DFT results

ZrCuSiAs in P4/nmm, #129
functional: r²SCAN with spin–orbit coupling
remark: The undoped crystal's own electrons and holes change the coefficient by 10 μV/K or more up to 10²¹ per cm³ at 300 K, up to 10²¹ at 600 K and up to 10²¹ at 900 K, and the second set's often at heavier doping and lower temperature too. Those values, of which some even have their sign reversed, hang on the overlap, and on giving electrons and holes the same relaxation time. r2SCAN can close a real gap. HSE06 gives these bands no gap
undoped Seebeck coefficient with scattering by density of states (300 K): 1 μV/K
undoped Seebeck coefficient with scattering by density of states (600 K): 1 μV/K
undoped Seebeck coefficient with scattering by density of states (900 K): 0 μV/K

Y2ScN3 in P-3m1, #164, scandium-site manganese, in the growth that favours it most
functional: r²SCAN with HSE06 band edges
remark: further charges may be stable
formation energy with Fermi level in mid gap: 0.76 eV

Zn2TeSe in Cm, #8
functional: r²SCAN+rVV10
rms displacement along one axis at 0 K (Zn): 0.049 Å
rms displacement along one axis at 0 K (Te): 0.039 Å
rms displacement along one axis at 0 K (Se): 0.043 Å

Ti3Fe2Ru in P4/mmm, #123
functional: r²SCAN with spin–orbit coupling
magnetic anisotropy constant: -0.13 MJ/m³
magnetic anisotropy energy: -0.022 meV per magnetic atom